Simulation summary

Q: What does r2SCAN give for interstitial V in MoP (space group P-6m2)?
A: The Bader charge of V is 0.78 e, the magnetic moment of V is 0 μB, the relaxation volume is 18.0 Å³, the shortest V-P distance is 2.18 Å and the shortest V-Mo distance is 2.34 Å.

Q: What does r2SCAN give for vanadium diffusing by the vacancy mechanism in IrAl (space group Pm3̄m, cubic) (substituting for Al, as a complex with a vacant Al site)?
A: The Bader charge of V (at the transition state) is 1.26 e, the magnetic moment of V (at the transition state) is 1.05 μB, the relaxation volume (at the transition state) is 2.6 Å³ and the shortest V-Ir distance (at the transition state) is 2.30 Å.